[DD-PBE0 on HSE06 geometries] c-Si, complex formed by a vanadium interstitial defect and substitutional Au, charge -1, spin 3/2, about C3v symmetry, nucleus: V with 9 Si at 2.49 to 2.72 Å and 1 Au at 2.61 Å, part of the defect and with the most spin (remark: transition-metal guests' couplings missed their lab check; sensitive to the k-mesh; rough, as it's sensitive to the k-mesh; the orbital term is left out, and may be large): A_iso(⁵¹V) = -3.31 MHz, dipolar ⁵¹V hyperfine coupling T (A∥ = a_iso + 2T) = -7.38 MHz